| Compound | Case | Method | Remark | Result |
|---|---|---|---|---|
| adsorbate-free RuAl(110) | ordered monolayer of the thiol C6HF5S (R-SH → RS* + ½ H2, R = pentafluorophenyl), 2-molecule cell, 3.99 molecules/nm² | rev-vdW-DF2 | r2SCAN+rVV10's magnetism here may be an artefact; a packing with broken molecules is lower, so the layer may not last | mean molecule–substrate bond count 2 per molecule; average S(molecule)–Ru(surface) bond distance 2.31 Å |
| hexagonal La2O3, clean (0001) surface | ordered monolayer of C6H6O (R-OH → RO* + H*, R = phenyl, H* on a surface anion), 2-molecule cell, 4.99 molecules/nm² | rev-vdW-DF2 | includes a rearrangement of the surface | mean molecule–substrate bond count 4 per molecule; average O(molecule)–La(surface) bond distance 2.63 Å; average C(molecule)–La(surface) bond distance 3.08 Å |
| bare Rh(111) | ordered monolayer of the phosphonic acid C6H7O3P (R-PO(OH)2 → RPO3* + H2, R = phenyl), 3.22 molecules per nm², 1 per cell | rev-vdW-DF2 | - | mean molecule–substrate bond count 3 per molecule; average O(molecule)–Rh(surface) bond distance 2.04 Å |
| adsorbate-free MgO(100) | ordered monolayer of the amine C6H7N (R-NH2 → RNH2*, R = phenyl), 2-molecule cell, 4.55 molecules/nm² | rev-vdW-DF2 | not every molecule is bonded to the surface | mean molecule–substrate bond count 0.5 per molecule; molecule–substrate bond length d(N–Mg) 2.39 Å |
| TiO2(101) (anatase, clean surface) | ordered monolayer of the carboxylic acid C7HF5O2 (R-COOH → RCOO* + H*, R = pentafluorophenyl, H* on a surface anion), 2-molecule cell, 2.07 molecules/nm² | rev-vdW-DF2 | - | mean molecule–substrate bond count 2 per molecule; average O(molecule)–Ti(surface) bond distance 2.08 Å |
| bare Ta(110) substrate | ordered monolayer of the alkyne C8H6 (R-C≡CH → RCC* + ½ H2, R = phenyl), 2-molecule cell, 4.35 molecules/nm² | rev-vdW-DF2 | - | mean molecule–substrate bond count 6 per molecule; average C(molecule)–Ta(surface) bond distance 2.24 Å |
| adsorbate-free NiAl(110) | ordered monolayer of the thiol C6HF5S (R-SH → RS* + ½ H2, R = pentafluorophenyl), 1-molecule cell, 2.89 molecules/nm² | rev-vdW-DF2 | - | mean molecule–substrate bond count 3 per molecule; average S(molecule)–Ni(surface) bond distance 2.29 Å; molecule–substrate bond length d(S–Al) 2.58 Å |
| clean θ-TaN(0001) (Ta-terminated) | ordered monolayer of the phosphonic acid C6H7O3P (R-PO(OH)2 → RPO3H* + ½ H2, R = phenyl), 2-molecule cell, 4.48 molecules/nm² | rev-vdW-DF2 | a packing with broken molecules is lower, so the layer may not last | mean molecule–substrate bond count 3 per molecule; average O(molecule)–Ta(surface) bond distance 2.23 Å |
| bare Ag(111) substrate | ordered monolayer of C6H6O (R-OH → RO* + ½ H2, R = phenyl), 2-molecule cell, 4.63 molecules/nm² | rev-vdW-DF2 | - | mean molecule–substrate bond count 3 per molecule; average O(molecule)–Ag(surface) bond distance 2.32 Å |